Simulation summary

At the RPBE//rev-vdW-DF2 level, the reaction Ir(EtCp)* + H* → Ir* + EtCpH* on Al/Ir-terminated IrAl(110) (EtCpH: 1-ethylcyclopentadiene) (remark: this method puts whole depositions too far uphill) shows a reaction energy (each species adsorbed separately) of 1.37 eV. According to rev-vdW-DF2//r²SCAN+rVV10, H2 adsorbed on a full inhibitor layer of butylphosphonic acid (bound by BuPO3H2 + OH* → PC4H10O3* + H2O; 4.7 per nm²) on amorphous Ta<sub>2</sub>O<sub>5</sub> surface bearing 4.7 OH groups per nm² (1.27 nm² cell) (remark: r2SCAN+rVV10 missed its lab check on layers' densities and losses; one patch of a glass that a learned potential made; the reference surface relaxed to a lower form; the slab has a lower form) has a molecular adsorption energy (negative if bound) of -0.15 eV. According to B2GP-PLYP-D3(BJ)//ωB97X-D3(BJ), the splitting of a free WCl<sub>3</sub>(NH<sub>2</sub>) molecule into neutral WCl<sub>2</sub>(NH<sub>2</sub>) and Cl fragments (remark: not checked against measurements) has a bond dissociation energy at 0 K of 3.83 eV. At the harmonic transition-state theory on rev-vdW-DF2 level, the reaction cyclo[CH(SiH2)CHCHCHCH]* → cyclo[CH(SiH)CHCHCHCH]* + H* on Si-terminated ZrSi2(021) (axes c < a < b) (remark: this method missed its lab check on barriers) shows a log10 of the forward rate constant in s⁻¹ (200 °C) of 8.2, a log10 of the forward rate constant in s⁻¹ (300 °C) of 9.1, a log10 of the forward rate constant in s⁻¹ (400 °C) of 9.7 and a log10 of the backward rate constant in s⁻¹ (300 °C, per site at unit coverages) of 6.9. At the r²SCAN on r²SCAN+rVV10 geometries level, a C atom (in C10H14IrO4; bonded to O and 2 C; one of 4 alike) of the adsorbed product of the step Si-H* + Ir(acac)3 → Si-Ir(acac)2* + Hacac on 2×1-reconstructed Si(100) slab with both atoms of every dimer singly H-terminated (coverage 0.85 per nm²) (remark: the product may have lower forms; less sure, as electrons probably drifted into a level that the hole pulls down) shows a Bader charge of C (with the core hole, counting its charge) of -0.41 e and an adsorbate's gain of Bader electrons with the core hole (which overstates the charge transfer) of 0.30. According to r2SCAN meta-GGA, intermetallic SrIn in Fdd2 (r2SCAN structure, axes c < a < b) (remark: its Fermi surface is small, so slight doping could change this greatly) has a mean Fermi velocity of 2.70 ×10⁵ m/s. According to r²SCAN ΔSCF, an In atom (with a share of the trapped electrons; neighbours O at 2.17, 2.20, 2.26 and 2.28 Å; nearest metal In at 3.18 Å; 5.02 Å from the defect) at interstitial H (charge -1; as a hydroxyl; nearest metals Zn at 2.5 Å, In at 2.7 Å, In at 2.7 Å, In at 2.9 Å and Ga at 3.1 Å) in amorphous In-Ga-Zn oxide (In:Ga:Zn = 4:2:3) (remark: not checked against measurements; a learned potential made the glass; it may ionize in a larger cell; metals trap two of the electrons, and in HSE06 such forms are almost never as stable as charge +1; without the cell's charged background, about 0.2 eV higher per unit of positive charge) has a core-level In 3d binding-energy shift (relative to its element's mean in the defect-free film) of -0.36 eV. At the r²SCAN + T-matrix and Boltzmann transport level, the point defect H<sub>i</sub> in GaP (gallium phosphide) (charge -1, no free-carrier scattering, 1e20 defects/cm³) (remark: this method missed its lab check on dopants that give free carriers; the defect's scattering is probably a little low) shows a mean phonon-defect scattering rate from the force-constant change alone (0.5 THz) of 0.016 ns⁻¹, a mean phonon-defect scattering rate from the force-constant change alone (1 THz) of 0.37 ns⁻¹, a mean phonon-defect scattering rate from the force-constant change alone (1.5 THz) of 6.9 ns⁻¹, a mean phonon-defect scattering rate from the force-constant change alone (2 THz) of 160 ns⁻¹ and a mean phonon-defect scattering rate from the force-constant change alone (3 THz) of 56 ns⁻¹. At the HSE06 ΔSCF on r²SCAN+rVV10 geometries level, a surface Si atom (bonded to 2 Si and Ge, and to F of the adsorbate; 2.9 Å below the adsorbate-free surface's top heavy atom) beside reacted ClF3 (split into Cl (on Si) and 3 × F (on Si)) on Si<sub>0.5</sub>Ge<sub>0.5</sub>(100)-2×1 with 1 ML of H (one on every dimer atom) (coverage 0.82 per nm²) (remark: one random arrangement of the alloy; other products may be lower) shows a core-level Si 2p3/2 binding energy (from the vacuum level of the adsorbate-free surface, calibrated to one measured line) of 105.05 eV and a core-level Si 2p3/2 binding-energy shift (relative to the substrate's own line) of 1.05 eV. At the ωB97M-V//ωB97X-D3(BJ) level, the CH<sub>3</sub> + O⁻ channel of DEA to gaseous OCH<sub>3</sub> (parent molecule: methoxy radical) (remark: not checked against measurements) shows a thermochemical threshold energy at 0 K of 2.47 eV. According to DFT (PBEsol), the band of the bend of NH bonded to two Si (the higher in wavenumber of 2 such; one mode per cell) at the reacting site before the step N-H* + Hf(NMe2)4 → N-Hf(NMe2)3* + HNMe2 on (0001) surface of β-Si<sub>3</sub>N<sub>4</sub> bearing 6.0 NH<sub>2</sub> and 6.0 NH per square nanometer (1.5 nm² cell) (remark: such values missed their lab check in r2SCAN+rVV10) has a harmonic wavenumber of 1197 cm-1. At the HSE06 ΔSCF on r²SCAN+rVV10 geometries level, a surface Al atom (bonded to 3 O, and to F of the adsorbate; 0.7 Å above the adsorbate-free surface's top heavy atom) beside reacted NF3 (split into NO (with O from the slab, with no bond to the surface) and 3 × F (on Al)) on pristine (0001) facet of α-phase Al<sub>2</sub>O<sub>3</sub> (coverage 0.73 per nm²) (remark: its lab check passed, but had no case like this; its calibration, in a metal, may not carry over; other products may be lower) shows a core-level Al 2p3/2 binding energy (from the vacuum level of the adsorbate-free surface, calibrated to one measured line) of 78.93 eV.